At the r²SCAN+SOC level, monoclinic W7Ir in No. 12 shows an average DOS within approximately ±0.2 eV of the Fermi level of 0.683 states/eV per atom.
According to WC, ErPtP in F-43m has an average DOS within approximately ±0.2 eV of the Fermi level of 5.538 states/eV per atom, a mean Fermi speed of 0.359 10⁵ m/s, a near-E_F spin polarization of -95.65 % and a largest single-site spin moment (m_max) of 2.654 μ_B.
According to LDA, trigonal SrLaAg2Ge2 in No. 164 has an average DOS within approximately ±0.2 eV of the Fermi level of 0.672 states/eV per atom.
According to BLYP, ε-Ti2N (-0.75% uniaxial deformation along [110]) has an average DOS within approximately ±0.2 eV of the Fermi level of 0.503 states/eV per atom.